DFT results

DFT-r2SCAN run on HgS [P42/mnm] finished: mass density = 7.027 g cm⁻³, average nearest-neighbor distance = 2.518 Å, a-axis length = 7.212 Å, cell parameter along the c axis = 4.227 Å, minimum nearest-neighbour distance for Hg = 2.518 Å; vs experiment: HgS (phase not stated): density 8.1 g/cm³
DFT-r2SCAN run on Pd4AgAu2 [C2], Imm2 order finished: mass density = 13.75 g cm⁻³, average nearest-neighbor distance = 2.797 Å
DFT-r2SCAN run on Ir2PtAl3 [Cmmm] finished: mass density = 13.27 g cm⁻³, average nearest-neighbor distance = 2.614 Å, a-axis length = 4.063 Å, cell length b = 12.20 Å, cell parameter along the c axis = 3.335 Å, ⟨d⟩ from the Ir site to its 14 NNs = 2.797 Å
DFT-PBEsol run on SnCdZn5O7 [R3m] finished: mass density = 6.060 g cm⁻³, average nearest-neighbor distance = 2.030 Å, a-axis length = 3.281 Å, cell parameter along the c axis = 59.08 Å, ⟨d⟩ from the Sn site to its 4 NNs = 2.265 Å
DFT-PBEsol run on Cu2Si2U [I4/mmm, no. 139] finished: mass density = 9.248 g cm⁻³, average nearest-neighbor distance = 2.473 Å, a-axis length = 3.907 Å, cell parameter along the c axis = 9.913 Å, ⟨d⟩ from the Cu site to its 4 NNs = 2.354 Å; vs experiment: a = 3.984, c = 9.946 Å (ThCr2Si2 type)
HSE06+D3 run on C2H6Cl2STe [P2_1, no. 4] finished: mass density = 2.316 g cm⁻³, average nearest-neighbor distance = 1.508 Å, a-axis length = 6.713 Å, cell length b = 6.899 Å, cell parameter along the c axis = 8.154 Å, β (conventional cell) = 98.23 °
DFT-r2SCAN run on CdN2Ti [P3m1, no. 156] finished: mass density = 6.468 g cm⁻³, average nearest-neighbor distance = 2.090 Å, a-axis length = 3.129 Å, cell parameter along the c axis = 5.703 Å, ⟨d⟩ from the Cd site to its 4 NNs = 2.268 Å
DFT-r2SCAN run on GaN2Sc [Cm, no. 8] finished: mass density = 5.620 g cm⁻³, average nearest-neighbor distance = 2.118 Å, a-axis length = 13.44 Å, cell length b = 3.119 Å, cell parameter along the c axis = 6.204 Å, β (conventional cell) = 103.4 °